YZrZn4 in F-43m was studied in PBEsol, where its Poisson's ratio (Hill) equals 0.296, its aggregate compressional wave velocity VP equals 4.667 km/s, its transverse elastic wave velocity in the polycrystal equals 2.513 km/s and its θD from elastic constants equals 324.1 K.